Rb2 S1 Sb2 Se1 Te2 (#1) by LDA (remark: doubtful: it includes the strain energy of another functional's geometry) -> mixing energy relative to Rb$_{2}$Sb$_{2}$SSe$_{3}$ and Rb$_{2}$Sb$_{2}$STe$_{3}$ in the P1 structure 13.81 meV/atom